* the Ti-terminated C49 TiSi2(010) / 7 atomic planes of N-terminated rock-salt TiN(111) / Ti-terminated C49 TiSi2(010) junction, listed from the bottom up, matched at 3:5:3 surface cells, strained by up to 2.2%, close-packed rows parallel: PBEsol + Landauer transport (remark: the same calculation in r2SCAN missed its lab check on sharp joins of pure metals; an idealized interface; may not be converged; a lower structure may exist) ASR (area-specific resistance) 10.7 fΩ m², average probability of electron reflection 71.3 %, Landauer conductance per unit area 0.06646 ×10¹⁵ S/m²
* (112̄2)[11̄00] STGB in hcp Ru: r2SCAN + Landauer transport (remark: this method missed its lab check) ASR (area-specific resistance) 0.392 fΩ m², average probability of electron reflection 39.7 %, Landauer conductance per unit area 1.013 ×10¹⁵ S/m²